Simulation summary

Nb3ZrC2N2 (space group Pmmm)
functional: PET-OMAD-S (machine-learned potential)
min. optical phonon freq. at Γ (imag. as negative): -96.44 1/cm

MgCdSTe (space group P3m1), -0.5% uniaxial strain along [0001]
functional: hybrid DFT (HSE06)
calculated VBM–CBM gap: 1.57 eV

PbSnSi2O8 (space group Cmm2)
functional: hybrid DFT (HSE06)
cell volume per atom: 10.1 Å3/atom

ZrSn2Ga (space group I4/mmm)
functional: DFT (r2SCAN)
ΔEf: -0.20 eV/atom

Ca2Ba2P2O (space group I4/mmm)
functional: DFT (r2SCAN)
cell volume per atom: 25.8 Å3/atom

ordered Cd0.25Hg0.25Zn0.5Se (space group R3m)
functional: rSCAN
remark: doubtful: it includes the strain energy of another functional's geometry
ΔEf: -0.64 eV/atom

InCuAgSc (space group F-43m)
functional: DFT (LDA)
remark: without LO-TO splitting
highest-frequency Γ mode without LO–TO splitting: 223 1/cm

ordered Zr0.5Ti0.5V2Mo3 (space group C2/m)
functional: r2SCAN+SOC
cell volume per atom: 15.2 Å3/atom

stannite Cu2CdGeSe4 (space group I-42m), +1.6% uniaxial strain along [100]
functional: DFT-PBEsol
min. optical phonon freq. at Γ (imag. as negative): 43.11 1/cm

InK2I5 (space group C2)
functional: DFT (r2SCAN)
ΔEf: -1.30 eV/atom

ZrNiO3 (space group R-3), under biaxial strain of +1% in the (10-10) plane
functional: PBEsol+DMFT
calculated VBM–CBM gap: 4.41 eV

NaSrN (space group I4mm)
functional: PET-OMAD-S+D3(BJ) (machine-learned potential)
min. optical phonon freq. at Γ (imag. as negative): 71.56 1/cm